With RPBE, we obtain for one Pt adatom on the W(110) surface biaxially compressed by 1.5% (remark: not checked against measurements) a minimum activation energy for surface diffusion by hopping of 0.573 eV.
With RPBE, we obtain for a lone Ni atom adsorbed on Cu(100) with both in-plane lattice constants expanded by 1.5% (remark: not checked against measurements) a minimum activation energy for surface diffusion by hopping of 0.774 eV and an Ea (exchange mechanism, adatom with surface atom) of 0.517 eV.